HSE06 on r2SCAN geometries predicts that an O atom (bonded to 3 In; 2.94 Å from the defect) at an O vacancy holding one H (charge +1; as H on metal; the missing O was bonded to 3 In and 1 Zn; nearest metals Zn at 1.8 Å, In at 2.1 Å, In at 2.4 Å, In at 2.5 Å and Ga at 3.6 Å) in amorphous form of InGaZnO4 (remark: such values missed their lab check; a learned potential made the glass) has a quadrupole coupling C_Q of ¹⁷O of 5.43 MHz.